Ba4YBi2TaO12 [P2/m], gap: HSE06, wavelength: 589, thickness: 500 by r2SCAN with independent particles and HSE06's gap → spread of the absorption onset energy E_onset between polarisations 1.15 eV, linear absorption coefficient at a wavelength of 589 nm 0.00 per μm, photovoltaic efficiency limit for an absorber thickness of 500 nm 5.6 %, independent-particle electronic dielectric constant 4.71